First-principles data

| crystal | space group | system | functional | result |
|---|---|---|---|---|
| W2MoSi6 | Fmmm | +0.75% uniaxial strain along [001] | DFT-PBEsol | strain energy per atom 1.123 meV per atom; longitudinal stress in uniaxial tension (+) or compression (−) 3.534 GPa |
| Zr2NbRu3Si3 | Amm2 | -1% uniaxial strain along [010] | DFT-PBEsol | mean atomic volume 15.1 A^3/atom |